Q: What does r2SCAN with HSE06 band edges give for Au on Sc's site in ScAl7N8 [Cm] (an ordered alloy, in the growth that favours it most, with chemical potentials relative to the elements of 0 eV for Au and -3.33 eV for Sc) (remark: the host itself is unstable; the chemical potentials are unsure; not checked against measurements)?
A: The formation energy with Fermi level at valence band top (charge +2) is 2.92 eV, the formation energy with Fermi level at valence band top (charge +1) is 3.46 eV, the formation energy with Fermi level at valence band top (charge 0) is 5.14 eV, the formation energy with Fermi level at valence band top (charge -1) is 7.60 eV, the formation energy with Fermi level at valence band top (charge -2) is 10.63 eV and the formation energy with Fermi level in mid gap is 4.93 eV.